Simulation summary

compound  symmetry  case  theory  ΔE vs. the undeformed cell [meV per atom]  axial stress under uniaxial loading (tensile positive) [GPa]
Si3Sn  R3m  +3% uniaxial strain along [0001], other dimensions held  GFN1-xTB (tight binding)  9.264  3.965